Computed values

formula; symmetry; functional; remark; result
W2IrPt; Cmmm, no. 65; DFT-PBEsol; -; "lowest zone-center optical phonon frequency (negative if imaginary) 82.76 1/cm; λ_e-ph 0.504; electron mean free path (EMFP) at 300 K 8.204 nm"
InGaSe2; Cc, no. 9; r2SCAN+D4; doubtful: it includes the strain energy of another functional's geometry; E_form -0.5 eV atom⁻¹
Cu3AgIn2; P1, no. 1; r2SCAN+rVV10; -; atomic volume 16 Å3/atom
LiYAuAl; F-43m; DFT-PBEsol; -; bulk modulus 89 GPa